DFT results

Compound & Space group & Method & Remark & Hole eff. mass (directional harmonic avg.) [m0] \\
\hline
CsLiClI & R3m & GGA-PBE & doubtful & 1.136 \\